When a bilayer of MoSiGeN4 (N-Si-N-Mo-N-Ge-N from the bottom) on WSi2N4 in AbBcBbA CaAbAaC stacking (stacking order: bottom → top, anions: uppercase, in-plane lattices: strained to match) is calculated with rev-vdW-DF2 (remark: not checked against measurements), the energy of the valence band top measured from the vacuum level above is -5.975 eV and the conduction band edge E_c relative to the vacuum level on the upper side is -4.521 eV.
When the substitutional Ag-S pair (both on Cu sites) in Cu (space group Fm-3m, #225) (108-site cell, d_pair = 3.59 Å, site-to-site distance 3.57 Å, 4 host neighbors in common) is calculated with RPBE on rescaled r2SCAN geometries (remark: the same calculation in r2SCAN missed its lab check on indium's pairs in Cu and Ag), the E_b (positive if bound) is 0.016 eV.
When a short-circuited RuO2(100)/Hf0.5Zr0.5O2(001)/RuO2(100) capacitor with a polar Pca2_1 film and O-terminated electrodes (8 cation planes thick, ordered alloy, rutile RuO2 strained to fit the film, abrupt single-domain model, polarization counted from cubic fluorite, with 1/2 O added for each outermost cation at its top interface, polarized away from the top interface) is calculated with PBEsol on r2SCAN+rVV10 geometries (remark: the same calculation in HSE06 missed its lab check; sensitive to spin; the film became distorted at an interface), the φ_Bn at the interface where P points from the electrode into the film is 3.58 eV, the conduction-band offset from the electrode Fermi level (P toward the interface) is 1.87 eV, the hole Schottky barrier height with polarization pointing away from the interface is 0.47 eV and the hole barrier height for polarization directed toward the interface is 2.18 eV.
When an O atom (bonded to 3 In and 1 Zn at 2.04 to 2.32 Å) in amorphous InGaZnO_x (In/Ga/Zn molar ratio 2/1/3) (quenched sample no. 7, free of defects) is calculated with LAK on r2SCAN geometries (remark: such values missed their lab check; a learned potential made the glass), the ¹⁷O quadrupolar coupling constant C_Q is 3.42 MHz.